Calculated properties

compound, space group, system, method, E_form [eV]
tetragonal Be₂₄C₉N₄, "I4/m, no. 87", "neutral nitrogen vacancy defect, N-rich", r²SCAN, 5.7
orthorhombic BaAcAgTe₃, "Pnma, no. 62", "neutral tellurium vacancy defect, Te-rich", r²SCAN+rVV10, 3.3
cubic Ba₂HfSnO₆, "Fm3̄m, no. 225", "neutral oxygen vacancy defect, O-rich", r²SCAN+rVV10, 5.4
monoclinic FeRhSi₂, "P2₁, no. 4", "neutral iron vacancy defect, Fe-rich", r²SCAN, 0.8
orthorhombic Sr₃BSbN₂, "P2₁2₁2₁, no. 19", "neutral nitrogen vacancy defect, N-rich", r²SCAN+rVV10, 3.8
orthorhombic Nd₂O₂(CO₃), "Cmcm, no. 63", "neutral neodymium vacancy defect, Nd-rich", r²SCAN, 14.6
rhombohedral Lu₄HfGe₃O₁₄, "R3̄m, no. 166", "neutral oxygen vacancy defect, O-rich", r²SCAN, 4.9
Sr4SbTe2Br, I4/mmm, "neutral Br vacancy, Br-rich", r²SCAN+rVV10, 4.4